Simulation summary

Calculations on MnGe2Se4 [Pnma, No. 62] with r²SCAN+rVV10 yield a formation energy of -0.43 eV per atom.

Calculations on galena (PbS) [Fm-3m] with r²SCAN+rVV10 yield a formation energy of -0.67 eV per atom. When PbS (Fm-3m) is measured, the formation enthalpy is -100 kJ/mol (298 K).

With r²SCAN+rVV10, we obtain for perfluoromethane [C2/c, No. 15] a formation energy of -2.03 eV per atom.

Calculations on L10 NiPt [P4/mmm] with OFR2 yield a formation energy of -0.10 eV per atom. Measurements on Pt0.5Ni0.5 (alloy, Fm-3m) find a formation enthalpy of -9.264 kJ/mol (298 K, solid solution, from solid Pt and Ni).